DFT results

We ran r²SCAN+rVV10 on lone silver adatom on suspended monolayer 1H-WSe2 with a tungsten monovacancy (remark: this method missed its lab check) and found that its energy relative to bulk Ag (at its deepest site) is -0.18 eV.